monoclinic CdZr(AsO$_4$)$_2$ in C2/m by r2SCAN+rVV10 => modulus of elasticity in shear 38 GPa, Young's modulus E 96 GPa
monoclinic Fe$_8$Ni in C2/m by DFT (r2SCAN) => modulus of elasticity in shear 87 GPa, Young's modulus E 227 GPa
tetragonal K$_2$CuTaO$_4$ in P4/mmm by DFT (r2SCAN) => modulus of elasticity in shear 54 GPa, Young's modulus E 142 GPa
ZrVP in Pnma by DFT (PBEsol) => modulus of elasticity in shear 116 GPa, Young's modulus E 290 GPa
α-PbO2-type germanium oxide by r2SCAN+rVV10 => modulus of elasticity in shear 150 GPa, Young's modulus E 380 GPa; vs experiment: GeO2 (amorphous, vitreous): shear modulus 18.1 GPa (298 K), Young's modulus 45 GPa (77 K)
tetragonal K$_7$Au$_3$O$_2$ in I4/mmm by DFT (r2SCAN) => modulus of elasticity in shear 9 GPa, Young's modulus E 23 GPa
rhombohedral barium hexafluoroplumbate in R$\bar{3}$m by DFT (r2SCAN) => modulus of elasticity in shear 22 GPa, Young's modulus E 58 GPa
trigonal FeAs$_2$O$_6$ in P$\bar{3}$1m by DFT (r2SCAN) => modulus of elasticity in shear 70 GPa, Young's modulus E 183 GPa
orthorhombic bixbyite dimanganese trioxide by r2SCAN+U => modulus of elasticity in shear 53 GPa, Young's modulus E 143 GPa
cubic CsSrH$_3$ in Pm$\bar{3}$m by r2SCAN+rVV10 => modulus of elasticity in shear 16 GPa, Young's modulus E 39 GPa
monoclinic ordered HgI$_{1.5}$Br$_{0.5}$ in Cm by r2SCAN+rVV10 => modulus of elasticity in shear 6 GPa, Young's modulus E 14 GPa